First-principles data

KBa2Nb3O10 [Amm2] was studied in r2SCAN meta-GGA, where its formation energy equals -3.04 eV/atom.

K2LiInSb2 [P-4m2] was studied in DFT (PBE), where its volume equals 32.2 Å³/atom.

SrEuCu4O4 [I-4m2] was studied in r2SCAN meta-GGA, where its density equals 6.42 g/cm³, its cohesive energy equals 4.60 eV/atom and its states at Fermi level equals 0.03 per eV per atom.

Within r2SCAN meta-GGA, Ti2CH [Fd-3m] is found to have a magnetic moment of 0.00 μB/atom.

LiAuI4 [P21/c] was studied in HSE06 hybrid DFT, where its calculated band gap equals 1.12 eV.

Within r2SCAN meta-GGA, MnMoCl6 [C2] is found to have a formation energy of -1.30 eV/atom.

NiReSbO6 [P4_2nm] was studied in r2SCAN meta-GGA, where its formation energy equals -1.51 eV/atom.

Within HSE06 hybrid DFT, lithium bismuthate [R3c] is found to have a calculated band gap of 1.84 eV. Experimentally, LiBiO3 (Pccn) has an optical gap of 1.8 eV (diffuse reflectance).

ScTaBe2B2 [P6_3/mmc] was studied in r2SCAN meta-GGA, where its volume equals 10.7 Å³/atom.

potassium tetrafluoromanganate(III) [C2/c] was studied in a learned potential, which relaxed it where DFT didn't, where its volume, as a learned potential alone relaxes it equals 14.96 Å³ per atom, its formation energy, as a learned potential alone relaxes it equals -2.885 eV per atom and its energy above rivals, as a learned potential alone relaxes it equals 49 meV per atom.

Within rev-vdW-DF2, WSCl [F-43m] is found to have a formation energy of -0.83 eV/atom.

Within r2SCAN+U, Cd3Co3Fe2O12 [Ia-3d] is found to have a largest atomic moment of 3.48 μB and a magnetisation of 0.96 T.

Within r2SCAN meta-GGA, NaAgMoO4 [I212121] is found to have a volume of 16.9 Å³/atom.

Within DFT (PBE), YCuPdO4 [C2/c] is found to have a volume of 11.7 Å³/atom.

RbSrCl3 [Pnma] was studied in r2SCAN meta-GGA, where its density equals 2.77 g/cm³, its energy above competing phases equals 15 meV/atom and its cohesive energy equals 3.89 eV/atom.

LiCo2Se2 [P-3m1] was studied in r2SCAN meta-GGA, where its largest atomic moment equals 1.92 μB, its magnetisation equals 0.00 T, its size of the spin polarisation at Fermi level equals 0.0 % and its lead of parallel spins over the best other order equals -7 meV per magnetic atom.